First-principles data

compound  space group  system  functional  remark  result
scheelite-type YVO4  #88  -  HSE06  -  enthalpy of formation -3.1 eV/atom
ZnAu2O4  #70  -  r²SCAN  -  energy relative to competing phases 113 meV/atom
La8PdTa6TeO32  #1  -  r2SCANh  -  magnetization M 0.0 Bohr magnetons per atom
HgGaSbTe  R3m  -  r2SCAN+rVV10  -  magnetization M 0.0 Bohr magnetons per atom
(010)-oriented BaIrAs2 surface  #63  -  r²SCAN  -  E_surf 0.6 J/m^2
Re4RuC3  #187  -  r²SCAN  -  ρ 16.50 g/cm^3; energy relative to competing phases 158 meV/atom; cohesive energy of the solid 7.33 eV/atom; N(EF) 0.27 per eV per atom
(001)-oriented Zr4C2O surface  #12  -  r²SCAN  -  E_surf 1.8 J/m^2
PdGe11O24  C2  -  r2SCANh  -  computed bandgap 3.2 eV
PbZn31Te32  #215  -  r2SCAN+rVV10  -  mean atomic volume 29 Å³/atom
Pb2LuTaO6  #14  -  r2SCAN+rVV10  -  ρ 10.21 g/cm^3; energy relative to competing phases 5 meV/atom; cohesive energy of the solid 6.28 eV/atom
Ni3Cd2Ga2  I4/mmm  -  RPA on RPBE's orbitals, for r2SCAN's lowest face  -  E_surf (RPA) 0.97 J/m^2
(001)-oriented YPt5As surface  #123  -  the study of adsorption in BEEF-vdW (on RPBE's structures)  -  Bayesian error estimate σ for the adsorption energy of hydrogen (BEEF-vdW) 0.11 eV; Bayesian error estimate σ for the adsorption energy of oxygen (BEEF-vdW) 0.10 eV; spread of the difference between the H* and O* binding energies across the BEEF-vdW ensemble 0.10 eV
LiSiSe2  #10  -  r²SCAN  -  enthalpy of formation -0.9 eV/atom
Mg3Ni2  P4132  (110) surface, no spin  r²SCAN  -  E_surf 1.1 J/m^2
Ca2In2As2Te  P63/mmc  -  r2SCAN+rVV10  -  mean atomic volume 28 Å³/atom
(0001)-oriented Ga2AlS4 surface  #194  -  r2SCAN+rVV10  -  semi-local DFT ionization potential (IP) 7.62 eV; E_vac − E_CBM (semilocal DFT) 5.85 eV
Y5Ni2IF  #140  -  r²SCAN  the magnetic order is undecided  maximum local magnetic moment 0.08 μ_B; Js 0.04 T; magnitude of the spin polarisation of the Fermi-level density of states 17 %
NbO(AsO4)  #9  -  r²SCAN  -  B0 57 GPa
Hf6Ti2N9  #71  -  r²SCAN  -  B0 253 GPa
(001)-oriented Cs2LiMgAsTe surface  #11  -  HSE06, as a correction to r2SCAN+rVV10  -  HSE06 depth of the valence band maximum below the vacuum level 1.98 eV; E_vac − EC (HSE06) -0.18 eV
Ba4Sb3  #220  -  r2SCAN+rVV10  -  ρ 5.33 g/cm^3; energy relative to competing phases 31 meV/atom; cohesive energy of the solid 3.75 eV/atom; N(EF) 1.10 per eV per atom
FeAl2Te4  #82  -  r²SCAN  -  ρ 4.70 g/cm^3; energy relative to competing phases 39 meV/atom; cohesive energy of the solid 3.39 eV/atom
ThIBr3  #12  -  HSE06+D3  -  computed minimum vertical gap between the valence and conduction bands 3.72 eV; computed Eg (with SOC) 3.39 eV; ρ 6.02 g/cm^3; energy relative to competing phases 44 meV/atom
W2Ni15AlSb2  #166  -  r²SCAN  -  ρ 10.63 g/cm^3; energy relative to competing phases 81 meV/atom; cohesive energy of the solid 4.81 eV/atom; N(EF) 0.63 per eV per atom